Simulation summary

Compound, Symmetry, Method, Result
dhcp Al, -, DFT (r2SCAN), electron occupation of the 3p subshell per aluminum atom 2.1; occupied Al 3p band centre relative to E_F -4.52 eV
Gd3WO6Cl3, No. 176, DFT (r2SCAN), electron occupation of the 5d subshell per gadolinium atom 1.1; occupied Gd 5d band centre relative to the VBM -2.81 eV; electron occupation of the 4f subshell per gadolinium atom 7.1; occupied Gd 4f band centre relative to the VBM -2.96 eV; electron occupation of the 5d subshell per tungsten atom 3.0; occupied W 5d band centre relative to the VBM -4.58 eV
ordered Y3In0.75Al0.25, No. 123, DFT (r2SCAN), electron occupation of the 4d subshell per yttrium atom 2.1; occupied Y 4d band centre relative to E_F -1.20 eV; electron occupation of the 5s subshell per indium atom 1.2; occupied In 5s band centre relative to E_F -5.67 eV; electron occupation of the 5p subshell per indium atom 2.6; occupied In 5p band centre relative to E_F -1.66 eV
Zr6Co5Ni, No. 71, DFT (r2SCAN), electron occupation of the 4d subshell per zirconium atom 3.2; occupied Zr 4d band centre relative to E_F -2.35 eV; electron occupation of the 3d subshell per cobalt atom 7.7; occupied Co 3d band centre relative to E_F -2.42 eV; electron occupation of the 3d subshell per nickel atom 8.8; occupied Ni 3d band centre relative to E_F -2.32 eV
K4AuBi, No. 15, DFT (r2SCAN), electron occupation of the 6p subshell per bismuth atom 4.6; occupied Bi 6p band centre relative to the VBM -0.46 eV
C16H28CuN4O14, No. 2, r2SCAN+rVV10, electron occupation of the 2p subshell per nitrogen atom 3.8; occupied N 2p band centre relative to the VBM -6.13 eV; electron occupation of the 1s subshell per hydrogen atom 0.5; occupied H 1s band centre relative to the VBM -6.57 eV; electron occupation of the 3d subshell per copper atom 9.2; occupied Cu 3d band centre relative to the VBM -1.81 eV
Mo2TcSe4, No. 2, DFT (r2SCAN), electron occupation of the 4d subshell per molybdenum atom 5.1; occupied Mo 4d band centre relative to E_F -2.73 eV; electron occupation of the 4d subshell per technetium atom 5.9; occupied Tc 4d band centre relative to E_F -2.51 eV; electron occupation of the 4p subshell per selenium atom 4.3; occupied Se 4p band centre relative to E_F -3.14 eV
RbErP2O7, No. 14, DFT (r2SCAN), electron occupation of the 4p subshell per rubidium atom 6.0; occupied Rb 4p band centre relative to the VBM -8.51 eV; electron occupation of the 5d subshell per erbium atom 1.2; occupied Er 5d band centre relative to the VBM -3.38 eV; electron occupation of the 3p subshell per phosphorus atom 1.1; occupied P 3p band centre relative to the VBM -4.94 eV
Rb3YCl6, No. 15, r2SCAN+rVV10, electron occupation of the 4p subshell per rubidium atom 6.0; occupied Rb 4p band centre relative to the VBM -8.48 eV; electron occupation of the 4d subshell per yttrium atom 1.6; electron occupation of the 3p subshell per chlorine atom 5.6; occupied Cl 3p band centre relative to the VBM -1.05 eV
PdAm(IO3)4, No. 1, DFT (r2SCAN), electron occupation of the 5p subshell per iodine atom 2.2; occupied I 5p band centre relative to the VBM -7.31 eV; electron occupation of the 2p subshell per oxygen atom 4.8; occupied O 2p band centre relative to the VBM -4.71 eV
Sc2HfAs2, No. 127, DFT (r2SCAN), electron occupation of the 3d subshell per scandium atom 1.9; occupied Sc 3d band centre relative to E_F -2.27 eV; electron occupation of the 5d subshell per hafnium atom 3.1; occupied Hf 5d band centre relative to E_F -2.17 eV; electron occupation of the 4s subshell per arsenic atom 1.5; occupied As 4s band centre relative to E_F -11.77 eV
Y6AuZn5, No. 65, DFT (r2SCAN), electron occupation of the 4d subshell per yttrium atom 2.4; occupied Y 4d band centre relative to E_F -1.89 eV; electron occupation of the 5d subshell per gold atom 9.5; occupied Au 5d band centre relative to E_F -5.13 eV; electron occupation of the 3d subshell per zinc atom 9.9; occupied Zn 3d band centre relative to E_F -7.23 eV
C11H8ClN5O7, No. 2, r2SCAN+rVV10, electron occupation of the 2p subshell per nitrogen atom 2.6; occupied N 2p band centre relative to the VBM -7.26 eV; electron occupation of the 3p subshell per chlorine atom 5.0; occupied Cl 3p band centre relative to the VBM -3.92 eV
SrCaTe2, R-3m, r2SCAN+rVV10, electron occupation of the 5s subshell per tellurium atom 1.8; occupied Te 5s band centre relative to the VBM -9.91 eV; electron occupation of the 5p subshell per tellurium atom 5.4; occupied Te 5p band centre relative to the VBM -1.49 eV
D03 Fe3Al, -, DFT (r2SCAN), electron occupation of the 3d subshell per iron atom 6.8; occupied Fe 3d band centre relative to E_F -2.61 eV; electron occupation of the 3p subshell per aluminum atom 2.8; occupied Al 3p band centre relative to E_F -3.69 eV
(C4H6O6)(C4H4N2), No. 1, r2SCAN+rVV10, electron occupation of the 2p subshell per carbon atom 2.5; occupied C 2p band centre relative to the VBM -5.45 eV; electron occupation of the 1s subshell per hydrogen atom 0.6; occupied H 1s band centre relative to the VBM -6.13 eV; electron occupation of the 2p subshell per oxygen atom 4.7; occupied O 2p band centre relative to the VBM -3.56 eV